Simulation summary

r2SCAN with semicore states predicts that an O atom (bonded to 2 In, 1 Ga and 1 Zn at 1.93 to 2.24 Å) in amorphous InGaZnO4 generated with a cooling rate of 3 K/ps (defect-free, melt-quenched sample 7) (remark: such values missed their lab check; a learned potential made the glass) has a NQCC C_Q for ¹⁷O of 3.16 MHz.